DFT results

| crystal | symmetry | case | theory | remark | result |
|---|---|---|---|---|---|
| TaN | P-6m2 | (11-20) surface, 4.4 Å film | DFT-LDA | - | nearest-neighbor distance averaged over all atoms 2.084 angstrom; z$_{max}$ − z$_{min}$ of the slab's atomic positions 2.739 angstrom; smallest interatomic separation 2.040 angstrom |
| Bi4Sb2Te9 | Cm | sheet, 2 layers | PBE+D3(BJ) | doubtful | IP 4.84 eV |
| HfNbCN | #160 | - | DFT (PBE) | - | computed E$_{g}$ 0.00 eV |
| cadmium zinc telluride (CdZnTe$_{2}$) | #156 | Cd-site Sb (site 3 of 3), site fraction 1/12 | SevenNet-l3i5 (machine-learned potential) | - | energy of substitution 1.41 eV |
| γ-LiAlO$_{2}$ | - | (001) slab, 9.4 Å thick layer | DFT (PBEsol) | - | computed lowest direct band-gap energy E$_{dir}$ 3.825 eV |
| hafnium zirconium oxide (HfZrO$_{4}$) | #115 | Zr-site Sb, site fraction 1/4 | HSE06@PBE | - | computed occupied-unoccupied gap 0.972 eV; net spin magnetic moment per cell 0.999 μB; largest atomic spin magnetic moment 0.219 μB |
| lautite (CuAsS) | #62 | (010) slab, 3.8 Å thick layer | PBE+D3(BJ) | - | CBM depth below vacuum 4.97 eV |
| BaTe | - | (110) film, about 10 Å thick, with Pb for the outermost Ba | DFT (PBEsol) | - | CBM depth below vacuum 4.54 eV |
| MgZnO2 | P3m1 | (11-20) surface, 4.9 Å film | PBEsol+D3(BJ) | - | surface formation energy 1.78 J m-2 |
| gold yttrium sulfide (AuYS$_{2}$) | #156 | (11$\bar{2}$0) slab, 11.0 Å thick layer | revPBE | - | IP 3.99 eV |
| sodium palladium carbide (Na$_{2}$PdC$_{2}$) | #164 | neutral Na interstitial, cell size N$_{atoms}$ = 30 | DFT (r2SCAN) | - | largest displacement of a host atom 0.413 angstrom |
| indium gallium selenide (InGaSe$_{2}$) | #156 | free-standing 2D crystal, N = 3 layers | DFT-LDA | - | computed E$_{g}$ 0.62 eV |